Simulation summary

In2B2PSb3 (R3m) / GGA-PBEsol / bulk modulus: 62 GPa
TaPd$_2$Al (#123) / HSE / bulk modulus: 195 GPa
Sc$_2$InYN$_4$ (#8) / PET-OMat-S (machine-learned potential) / bulk modulus: 167 GPa
ZrMo$_2$NbN$_4$ (#123) / GGA-PBEsol / bulk modulus: 323 GPa
Ca$_2$Pt$_3$Cu (#166) / HSE / bulk modulus: 120 GPa
V$_6$CN$_2$ (#162) / HSE / bulk modulus: 302 GPa
PbLaAgSeTe$_2$ (#63) / GGA-PBEsol / bulk modulus: 48 GPa
BaNi3Zn2 (P6/mmm) / HSE / bulk modulus: 87 GPa
Hg$_4$S$_2$SeTe (#121) / GGA-PBEsol / bulk modulus: 52 GPa
CdHgZn$_5$S$_7$ (#160) / MACE-MPA-0+D3(BJ) (machine-learned potential) / bulk modulus: 71 GPa
CsRbCaCl$_2$Br$_2$ (#107) / PET-MAD-S 1.6 (machine-learned potential) / bulk modulus: 18 GPa
Ca4Se2BrCl3 (Cm) / PET-OMAD-S+D3(BJ) (machine-learned potential) / bulk modulus: 30 GPa